DFT results

With r²SCAN, we obtain for the (1 0 0) orthorhombic perovskite strontium zirconium oxide surface [Pnma, No. 62] (remark: on (100), nearest to O and Zr) a r2SCAN dissociative adsorption energy of H$_2$ (adjacent fragments) of -0.39 eV.

Calculations on the (001) surface of Lu2Ru [I4/mmm] with r²SCAN yield a surface formation energy of 0.78 J/m^2.

Calculations on ordered Mg$_{0.5}$Cd$_{0.5}$Co$_4$B$_4$ [P2/c, No. 13] with r²SCAN yield a mean atomic volume of 9.0 A^3/atom.

Calculations on AuIn11Si12Se36 [C2] with r2SCAN+rVV10 yield a mean atomic volume of 25.0 A^3/atom.